Calculated properties

Q: What does PBEsol give for tetragonal hafnium titanate (HfTiO4) (space group P4/nbm, tetragonal)?
A: The εs is 33.2.
As measured, HfTiO4 (phase not stated) has a static permittivity of 34.6 (ceramic, furnace-cooled (low) form).

Task: estimate the WC result for the (110) rock-salt zirconium nitride surface (d_slab = 6.4 Å).
Answer: workfunction 2.89 eV
In experiments on ZrN (Fm-3m), the work function is 3.9 eV.

Task: estimate the MACE-MPA-0 (machine-learned potential) result for a neutral Zn antisite on the Ga site (ZnGa) in cubic MgZnGa4O8 (space group F-43m, cubic) (28-atom supercell, elemental reference states).
Answer: defect formation energy 2.50 eV

Q: What does PBE give for tetragonal RuCuAl4 (space group I422, tetragonal)?
A: The cell volume per atom is 15.5 A^3/atom.

Task: estimate the PBEsol result for a Se-on-P substitution (SeP) in tetragonal Al2AsP (space group P-4m2, tetragonal) (1 of 8 replaced) (remark: doubtful).
Answer: substitution energy 0.54 eV

Q: What does GFN1-xTB (tight binding) give for AlGaPAs (space group Pm)?
A: The VRH shear modulus G is 33.51 GPa, the isotropic Young's modulus in the Voigt–Reuss–Hill (VRH) scheme is 85.64 GPa, the enthalpy of mixing ΔH_mix from the Pmn21 end members Al2PAs and Ga2PAs is -38.61 meV/atom, the Hill-averaged Poisson ratio is 0.278, the empirical Vickers hardness estimate is 5.060 GPa and the polycrystalline longitudinal sound velocity is 5.365 km/s.

Q: What does r2SCAN give for Ta12SnGeSi2 (space group Fm-3)?
A: The enthalpy of formation is -0.20 eV per atom.

Q: What does LDA give for the (11-20) rhombohedral Pb2SeTe surface (space group R-3m, rhombohedral) (d_slab = 8.8 Å)?
A: The surface energy is 0.42 J m⁻².

Task: estimate the PBE result for the (11-20) surface of TaGe2Sb (space group R3m) (5.5 Å film) (remark: doubtful: it includes the strain energy of another functional's geometry).
Answer: surface energy 0.61 J m⁻²

Task: estimate the revPBE result for monoclinic Ti2IrNiSi2 (space group P21/m, monoclinic).
Answer: mean density of states in a window of roughly ±0.4 eV centred on EF 0.671 states/eV per atom

Task: estimate the rev-vdW-DF2 result for an isolated sheet of α-tin selenide (space group Pnma, orthorhombic) (4-layer).
Answer: average nearest-neighbor distance 2.763 Å, thickness d from the bottommost to the topmost atom 20.41 Å and average interlayer spacing 5.829 Å

Q: What does r2SCAN give for an Ag-on-Ge substitution (AgGe) in alpha-PbO2-type germanium dioxide (25% Ag substitution)?
A: The calculated gap between the highest occupied and lowest unoccupied levels is 0.000 eV.

Q: What does PBE give for orthorhombic CuAgCd (space group Cmcm, orthorhombic)?
A: The mean density of states in a window of roughly ±0.4 eV centred on EF is 0.348 states/eV per atom.

Q: What does HSE06 give for monoclinic SnGeTe2 (space group Cm, monoclinic)?
A: The calculated Eg (direct) is 0.519 eV.

Task: estimate the PBEsol result for the (110) half-Heusler ZrCoBi surface (d_slab = 10.9 Å).
Answer: average nearest-neighbor distance 2.564 Å, film thickness t from the outermost nuclear positions 9.174 Å and shortest interatomic distance 2.403 Å

Task: estimate the PBE result for a Cu-on-Zn substitution (CuZn) (site 2 of 6) in trigonal Zn6S5Te (space group P3m1, trigonal) (1 of 18 replaced).
Answer: calculated maximum gap around the Fermi energy 0.633 eV and calculated gap between the highest occupied and lowest unoccupied levels 0.000 eV

Q: What does MACE-MPA-0 (machine-learned potential) give for the (001) surface of theta-Al2O3 (space group C2/m) (11.0 Å film)?
A: The surface energy is 1.35 J m⁻².
When Al2O3 (phase not stated) is measured, the mean surface energy is 0.905 J/m² (polycrystal).

Q: What does SevenNet-l3i5 (machine-learned potential) give for the (100) orthorhombic Cd3SSeTe surface (space group Imm2, orthorhombic) (d_slab = 6.6 Å)?
A: The surface energy is 0.27 J m⁻².

Q: What does HSE06 give for rhombohedral tricalcium silicate (space group R3m, rhombohedral)?
A: The calculated maximum gap around the Fermi energy is 4.826 eV and the calculated gap between the highest occupied and lowest unoccupied levels is 4.826 eV.

Task: estimate the PBEsol result for a neutral vacant W site (VW) (6-fold site) in hexagonal Hf2ZrW3N6 (space group P-6, hexagonal) (cell size N_atoms = 36).
Answer: mean density of states in a window of roughly ±0.4 eV centred on EF 0.176 states/eV per atom

Task: estimate the PBE result for neutral interstitial Ge (Ge_i) in trigonal GeSi3 (space group P3m1, trigonal) (cell size N_atoms = 36).
Answer: largest atomic shift in the host crystal 1.408 Å

Task: estimate the PBE result for the (11-20) NiAs-type chromium monotelluride surface (space group P63/mmc, hexagonal) (d_slab = 6.1 Å).
Answer: net magnetization 1.97 Bohr magnetons per atom

Task: estimate the revPBE result for the (11-20) rhombohedral AlTaCSi surface (space group R3m, rhombohedral) (d_slab = 6.1 Å).
Answer: workfunction 3.95 eV

Task: estimate the LDA result for the (11-20) trigonal GeSi3C3Sn surface (space group P3m1, trigonal) (d_slab = 5.0 Å) (remark: doubtful).
Answer: mean density of states in a window of roughly ±0.2 eV centred on EF 0.284 states/eV per atom

Q: What does PBEsol give for the (11-20) rhombohedral TiNbRu4Al2 surface (space group R-3m, rhombohedral) (d_slab = 10.7 Å)?
A: The workfunction is 4.64 eV.

Q: What does GFN1-xTB (tight binding) give for a P-on-Ge substitution (PGe) in triclinic GeSi5 (space group P-1, triclinic) (1 of 4 replaced)?
A: The calculated maximum gap around the Fermi energy is 0.410 eV and the calculated gap between the highest occupied and lowest unoccupied levels is 0.000 eV.

Q: What does LDA give for the (001) surface of Ni3Sn2Bi2 (space group C2/m) (10.4 Å film)?
A: The mean density of states in a window of roughly ±0.2 eV centred on EF is 0.560 states/eV per atom.

Task: estimate the PBE result for orthorhombic In3AsSb2 (space group Imm2, orthorhombic).
Answer: enthalpy of formation -0.15 eV per atom

Q: What does PBE+D3(BJ) give for the (100) tetragonal CuBiOTe surface (space group P4/nmm, tetragonal) (d_slab = 10.0 Å) (remark: doubtful: it includes the strain energy of another functional's geometry)?
A: The surface energy is 0.71 J m⁻².

Q: What does PBE+D3(BJ) give for a sheet of VSnSe4 (space group P2/m) (1 layer)?
A: The average nearest-neighbor distance is 2.551 Å, the thickness d from the bottommost to the topmost atom is 3.165 Å, the lattice parameter along the a axis is 3.503 Å and the b is 6.570 Å.

Task: estimate the PBEsol result for monoclinic In3GaAs2Sb2 (space group Pm, monoclinic).
Answer: mean density of states in a window of roughly ±0.4 eV centred on EF 0.393 states/eV per atom

Q: What does HSE06 give for Li2Ag2SO (space group Immm)?
A: The calculated energy band gap is 2.16 eV.